Hf2VN2 in C2/m | r²SCAN | Debye temperature from elastic constants: 509.9 K
Hg3Zn2Se2Te3 in Cm, (010) face, 6.5 Å thick layer | r²SCAN | valence band maximum below the vacuum level: 5.3 eV
Ag2B2SSe3 in C2, (100) face, 13.5 Å thick layer | r²SCAN | electron affinity (EA): 3.9 eV
BaCa2Br6 in P-31m, (11-20) surface, 11.0 Å film | HSE | electron affinity (EA): 2.3 eV
Mg2GeSi2O8 in C2/m, (001) face, 22.9 Å thick layer | r²SCAN | surface energy per unit area: 1.7 J/m2
Sr2Ca6IrPd in Fm-3m | OFR2 | near-Fermi-level density of states (DOS, window half-width ≈ 0.4 eV): 0.724 states/eV per atom
SrBiO3 in R3, neutral Li interstitial, 30-atom cell | rSCAN | cell spin magnetic moment: 1 Bohr magnetons | maximum spin magnetic moment on a single atom: 0.134 Bohr magnetons
AuCu3-type UAl3, (111) face, 9.7 Å thick layer | r²SCAN (remark: not the ground state) | near-Fermi-level density of states (DOS, window half-width ≈ 0.2 eV): 0.887 states/eV per atom | spin polarisation of the electronic states near the Fermi level: 32.81 % | maximum spin magnetic moment on a single atom: 2.568 Bohr magnetons